First-principles data

r²SCAN+rVV10 shifted to the HSE06 gap gives Mg2SiTe4 [Pnma] a RI (long-wavelength limit) of 2.75, an ε_∞ of 7.54, a refractive index at a wavelength of 589 nm of 3.07, a zero-frequency electronic birefringence Δn(0) of 0.147, a birefringence Δn at 589 nm of 0.182 and an E_onset (direct absorption, α = 1/μm) of 2.35 eV. r²SCAN+U predicts that monoclinic Mn₆OF₁₁ [C2, No. 5] has a shear modulus μ of 32.5 GPa, a Young modulus of 88.3 GPa, a negative ratio of transverse to axial strain of 0.36, a volumetric mass density of 4.01 g/cm³, a bulk modulus of elasticity of 102 GPa and an elastic anisotropy (universal index) of 2.4. r²SCAN+U+rVV10 predicts that monoclinic Cs₃KV₂Br₉ [C2/m, No. 12] has an atomic volume of 33.1 Å3/atom. r²SCAN+rVV10 gives Ag2HgSeCl2 [Cmc21] an Ag 4d orbital occupancy per atom of 9.9, a centroid of the occupied Ag 4d PDOS (E_VBM = 0) of -2.46 eV, a Hg 5d orbital occupancy per atom of 9.9, a centroid of the occupied Hg 5d PDOS (E_VBM = 0) of -6.77 eV, a Se 4p orbital occupancy per atom of 4.7 and a centroid of the occupied Se 4p PDOS (E_VBM = 0) of -2.84 eV. r²SCAN gives monoclinic Mg₂CoN₂ [C2/m, No. 12] a nearest-neighbour Co–N distance of 1.80 Å and a nearest-neighbour Mg–N distance of 2.10 Å. r²SCAN predicts that NiAs-type manganese antimonide has a saturation magnetisation μ_0M_s of 1.00 T and a P(E_F) of 4 %. In the lab, it shows a saturation magnetisation of 0.892 T (hexagonal). r²SCAN gives orthorhombic CsLiTiS₃ [Cmcm, No. 63] an EFG V_zz (Cs) of 9.02 ×10²¹ V/m², an EFG asymmetry parameter η at the Cs site of 0.18, a Cs NQCC (absolute value) of 0.748 MHz, a frequency of the uppermost Cs NQR line of 0.160 MHz, an EFG V_zz (Li) of 0.048 ×10²¹ V/m² and an EFG asymmetry parameter η at the Li site of 0.30. r²SCAN predicts that monoclinic Ca₃SnSi₂O₉ [P2₁/c, No. 14] has an elastic stiffness C44 of 62.1 GPa, an elastic stiffness C55 of 61.6 GPa, an elastic stiffness C66 of 61.3 GPa, an elastic stiffness C15 of 14.9 GPa, an elastic stiffness C25 of -5.2 GPa and an elastic stiffness C35 of 1.1 GPa. r²SCAN gives La2CuTiSe5 [Cmc21] a nearest-neighbour Cu–Se distance of 2.39 Å, a nearest-neighbour Ti–Se distance of 2.47 Å and a nearest-neighbour La–Se distance of 3.02 Å. r²SCAN predicts that cubic Sc₂RhIr [Fm-3m, No. 225] has an unscreened free-carrier plasma energy ħω_p of 3.85 eV, an energy of the lowest plasmon mode of 11.25 eV, a Q_LSP (−ε′/ε″) at 633 nm of 0.83, a total solar absorptance of an opaque surface of 38 %, a T_lum (film thickness 10 nm) of 46 % and an average interband contribution to Im(ε) in the 800–2500 nm range of 60. r²SCAN gives Ir2InSi2 [I4/mmm] an EFG V_zz (In) of 8.22 ×10²¹ V/m², an EFG asymmetry parameter η at the In site of 0.00, an In NQCC (absolute value) of 153 MHz, a frequency of the uppermost In NQR line of 25.6 MHz, an EFG V_zz (Si) of -2.18 ×10²¹ V/m² and an EFG asymmetry parameter η at the Si site of 0.00. r²SCAN predicts that monoclinic AgIn₅Sn [C2/c, No. 15] has a Sn 5s orbital occupancy per atom of 1.5, an occupied Sn 5s band center relative to the Fermi level of -6.69 eV, a Sn 5p orbital occupancy per atom of 2.4 and an occupied Sn 5p band center relative to the Fermi level of -3.28 eV. r²SCAN+rVV10 gives C13H8Cu2N2O5 [C2/c] an effective mass of electrons in the layer plane of 4.7 m_0, an electron density-of-states effective mass of 8.6 m_0, an electron effective density of states (Nc) at 300 K of 6.4e+20 per cm³, an energy of the next conduction band above the lowest one of 0.00 eV, an effective hole mass of 44 m_0 and an in-plane effective mass of holes of 41 m_0. r²SCAN gives monoclinic Tl₂GaF₈ [C2/m, No. 12] an imaginary dielectric function ε_2 (interband only) at 3 eV of 0.00 and an imaginary dielectric function ε_2 (interband only) at 5 eV of 1.8. r²SCAN + spin-orbit coupling gives C2H10Ga2Ge4N2O12 [P-1] a valence-band spin-splitting energy of 0.00 meV, a linear-in-k valence-band spin-splitting parameter of 0.00 eV Å, a CB spin splitting of 0.00 meV and a k-linear conduction-band spin-splitting coefficient of 0.00 eV Å. r²SCAN+U predicts that monoclinic In₂UBr₂Cl₄ [C2/m, No. 12] has a magnetization M of 0.22 μB per atom. r²SCAN+U gives rhombohedral Sr₇CaCo₄Fe₄O₂₄ [R3m, No. 160] a calculated band gap of the insulating spin channel of 0.29 eV. r²SCAN gives tetragonal HfZrBi [I4mm, No. 107] a N_5d(E_F) of Hf in states/(eV·Hf atom) of 0.69, a N_4d(E_F) of Zr in states/(eV·Zr atom) of 0.90, a N_6s(E_F) of Bi in states/(eV·Bi atom) of 0.032 and a N_6p(E_F) of Bi in states/(eV·Bi atom) of 0.036. r²SCAN+U gives tetragonal K₂NaCrO₄ [I-4, No. 82] a K 3p orbital occupancy per atom of 5.9, a centroid of the occupied K 3p PDOS (E_VBM = 0) of -14.18 eV, a Cr 3d orbital occupancy per atom of 3.9, a centroid of the occupied Cr 3d PDOS (E_VBM = 0) of -4.93 eV, an O 2p orbital occupancy per atom of 5.0 and a centroid of the occupied O 2p PDOS (E_VBM = 0) of -3.79 eV. r²SCAN gives Ba12SrCa3 [P4/mmm] a local magnetic moment on Sr of 0.03 μ_B. r²SCAN gives rhombohedral Zr₂VAl₃ [R-3m, No. 166] a ΔE_f of -0.53 eV atom⁻¹. r²SCAN predicts that orthorhombic Ba₃Rh₂Ga₉ [Immm, No. 71] has an imaginary dielectric function ε_2 (interband only) at 3 eV of 11 and an imaginary dielectric function ε_2 (interband only) at 5 eV of 7.2. r²SCAN predicts that tetragonal Ca₃NpN₄ [I4/mmm, No. 139] has an atomic volume of 14.6 Å3/atom. r²SCAN gives rhombohedral PtAu₂ [R-3m, No. 166] a Pt 5d orbital occupancy per atom of 9.1, an occupied Pt 5d band center relative to the Fermi level of -2.74 eV, an Au 5d orbital occupancy per atom of 9.7 and an occupied Au 5d band center relative to the Fermi level of -4.26 eV. r²SCAN+rVV10 predicts that monoclinic Y₄CuAt₅ [C2/m, No. 12] has a nearest-neighbour Y–Cu distance of 2.66 Å and a nearest-neighbour Y–At distance of 3.20 Å. r²SCAN+rVV10 shifted to the HSE06 gap gives triclinic FeB₁₂H₁₂ [P-1, No. 2] an E_onset (direct absorption, α = 1/μm) of 4.69 eV, a calculated E_onset − E_g of 1.29 eV, an E_onset (direct absorption, α = 10/μm) of 4.73 eV, an α_dir(589 nm) of 0.00 per μm and a photovoltaic efficiency limit of a 0.5 μm film from direct optical transitions of 0.1 %. r²SCAN+rVV10 predicts that rhombohedral SmAm₄Se₅ [R-3m, No. 166] has an abs(m_s) on Am (SOC, no 4f moments) of 6.24 μ_B and a net spin magnetisation M_spin of the non-4f electrons with SOC of 26.89 μB per formula unit. r²SCAN gives ε-vanadyl phosphate [Cc, No. 9] an electron band mass of 2.70 m_0. r²SCAN + spin-orbit coupling gives V2Fe2Co2GeSi [P-4m2] an orbital moment per Co atom (M ∥ c) of 0.027 μ_B and an orbital contribution to the Co magnetic moment with spins oriented along the a axis of 0.027 μ_B. r²SCAN gives rhombohedral Ta₂Co₃Au₂ [R-3m, No. 166] a volume dependence of the magnetic moment, ∂ln m/∂ln V of 2.58 and a bulk modulus of elasticity of 174 GPa. r²SCAN gives orthorhombic Rh₅AgZn₆ [Immm, No. 71] an unscreened free-carrier plasma energy ħω_p of 5.12 eV, a smallest principal Drude plasma energy ħω_p of 4.68 eV, an energy of the lowest plasmon mode of 18.68 eV, a Q_LSP (−ε′/ε″) at 633 nm of 0.10, a total solar absorptance of an opaque surface of 40 % and a T_lum (film thickness 10 nm) of 25 %. r²SCAN predicts that monoclinic MnNiP₄ [P2/m, No. 10] has an atomic volume of 13.1 Å3/atom.